| compound | space group | theory | remark | result |
|---|---|---|---|---|
| In7As6Sb | R3m | PET-OMAD-S+D3(BJ) (machine-learned potential) | - | lowest optical phonon at the zone centre (negative if imaginary) 21.57 cm⁻¹; mean lattice thermal conductivity at 300 K 7.631 W/(m K); lattice thermal conductivity across the c axis at 300 K 8.157 W/(m K); lattice thermal conductivity along the c axis at 300 K 6.578 W/(m K); mean lattice thermal conductivity at 300 K with a single isotope of each element 7.643 W/(m K) |
| CoPt7Ge2 | Cm | r2SCAN meta-GGA | doubtful | density of states within about 0.2 eV of the Fermi level 0.489 states/eV per atom |
| RbZnP | P6_3/mmc | PET-OMat-S+D3(BJ) (machine-learned potential) | - | shear modulus (Hill average) 24.33 GPa; Young's modulus (Hill average) 60.17 GPa; elastic constant C11 102.2 GPa; elastic constant C12 29.85 GPa; elastic constant C13 11.92 GPa; elastic constant C33 53.53 GPa |
| BaPdO3 | P6_3/mmc | TASK | - | mean electron mass 1.31 electron masses |